Calculated properties

| Crystal | Symmetry | System | Method | Remark | Result |
|---|---|---|---|---|---|
| CaPt2Ga2 | I4/mmm, tetragonal | wavelength: 633, thickness: 10 | PBE, for the best-conducting or the mean polarisation | - | energy of the first plasmon for the polarisation of highest conductivity or averaged over polarisations 12.94 eV |
| Sc6Rh30Ge19 | Pm, monoclinic | - | r2SCAN | - | net magnetization 0.0 μB per atom |
| KHTe | R3m, rhombohedral | - | r2SCAN+rVV10 | - | net magnetization 0.0 μB per atom |
| barium fluoride iodide | Pnma, orthorhombic | - | r2SCAN | without LO-TO splitting | top zone-centre optical mode 274 cm^-1 |
| BaZn2N2 | P-3m1, trigonal | temperature: 300 | Boltzmann equation in PET-MAD, on a structure that the potential relaxed and DFT didn't | - | relative weight of the Wigner coherence term in κ_lat at 300 K (BTE with an ML interatomic potential) 6 %; four-phonon scattering fraction for heat-carrying phonons at 300 K (BTE, MLIP) 10 %; phonon MFP at 50% of cumulative κL at 300 K from the Boltzmann transport equation with an MLIP 23.9 nm |
| Li6CaBr8 | Fm-3m | - | r2SCAN | - | enthalpy of formation -1.8 eV per atom |
| Cs2AgPSe4 | C2, monoclinic | - | DD-r2SCANH with spin-orbit coupling | - | calculated E_gap 3.3 eV |
| LiMgCo2P2 | P-3m1 | - | PBE | - | net magnetization 0.0 μB per atom |
| DyOs3B2 | P6/mmm | - | r2SCAN | - | G-modulus 134 GPa; E-modulus 346 GPa |
| B8S15 | Cm | - | r2SCAN with independent particles and HSE06's gap | - | independent-particle electronic dielectric constant 3.24; Abbe value 12.9; spread of the absorption onset energy E_onset between polarisations 0.16 eV; α at λ = 589 nm 0.00 per μm |
| Hf2NH | P3m1 | - | isotropic Eliashberg theory in PBEsol | - | superconducting transition temperature from isotropic Eliashberg theory 0.0 K |
| HgAl2S4 | Fd-3m | - | r2SCAN | - | mh* along the heaviest direction 0.70 m_0; vertical energy spacing from the valence band edge to the next band below 0.00 eV; smallest splitting between the lowest and next conduction bands near the conduction band minimum 0.37 eV; smallest energy separation to the next band among states near the valence band maximum 0.00 eV |